First-principles data

With r2SCAN, we obtain for a neutral Si-on-Zr antisite in ZrTi2SiO8 (Cmmm) (48-atom cell, from the pure elements) a defect formation energy of 3.04 eV.

Calculations on a (10-10) slab of Pb4Cd2Se5Te (P-3m1) (11.0 Å thick layer) with rVV10 (remark: doubtful: it includes the strain energy of another functional's geometry) yield a surface energy of 0.59 J/m².

With PBEsol, we obtain for Pb substituting for B (site 2 of 5) in MgB7 (C2/m) (1 in 56) (remark: doubtful: the cell isn't fully relaxed) a substitution energy of 6.77 eV.

With r2SCAN, we obtain for a (001) film of Sr2SbBr (about 10 Å thick ({100} on the underlying cubic axes), with As for the outermost Sb) an electron affinity of 2.11 eV.